* AuInGa4Se8 [P-42m]: DFT (PBEsol) crystal density 5.866 g/cm³, average nearest-neighbor distance 2.461 angstrom, cell length a 5.486 angstrom, c 11.50 angstrom, mean distance d<sub>avg</sub> of the 4 nearest atoms from the Au site 2.577 angstrom
* YSc<sub>5</sub>AlN<sub>7</sub> [R3m]: SevenNet-l3i5 (machine-learned potential) average volume per atom 11.5 A^3/atom
* Ba<sub>2</sub>ZnO<sub>2</sub>Cl<sub>2</sub> [C2/m], fixed Sr<sub>2</sub>ZnO<sub>2</sub>Cl<sub>2</sub> cell: HSE06 hybrid DFT average nearest-neighbor distance 2.326 angstrom, mean distance d<sub>avg</sub> of the 3 nearest atoms from the Ba site 2.506 angstrom
* TaNiCo<sub>4</sub> [F-43m], fixed TaIrCo<sub>4</sub> cell: r2SCAN meta-GGA mean density of states in a window of roughly ±0.2 eV centred on E<sub>F</sub> 1.149 states/eV per atom, spin polarization ratio near the Fermi energy -59.82 %, highest spin moment of any atom 1.812 μB